Zn$_6$TiZr$_5$(010) surface (Cmmm), thickness t = 6.9 Å
functional: r2SCAN meta-GGA
vacuum work function: 4.04 eV

ZrSHCl (R3m), 2D sheet, N = 2 layers
functional: r2SCAN+D3(BJ)
remark: doubtful
electron affinity: 5.84 eV

Mg8Au3Sn2 (Cmmm), (010) surface, 13.7 Å film
functional: r2SCAN+D3(BJ)
remark: doubtful: it includes the strain energy of another functional's geometry
E$_{surf}$: 1.02 J m-2

SnMg$_2$SiP$_4$(100) surface (I$\bar{4}$), thickness t = 14.5 Å
functional: HSE06 hybrid DFT
ionization potential (IP): 5.31 eV